Computed values

At the PBE0-D3(BJ)/SMD//B3LYP-D4 level, the SiH(SiH3)F-H + HO2⁻ reaction (aqueous Si-H oxidation, cluster model of Si) (3 further explicit waters, etchant at 1 mol/L, multistep oxidation) (remark: this method missed its lab check; no saddle was found, so a constrained structure stands in for it) shows a first transition-state free energy referenced to the reactants at infinite separation (silicon–oxygen bond formation, 25 °C) of 23.2 kJ mol⁻¹.